{"formula": "reaction Ru(CH2CHCH2)2(cod)(g) + 14 NH3(g) → Ru(s) + 14 HCN(g) + 25 H2(g)", "case": "cod: 1,5-cyclooctadiene", "xc": "ωB97M-V with measured sublimation enthalpies", "remark": "this method missed its lab check", "ΔH_rxn(298 K) [eV]": 25.09}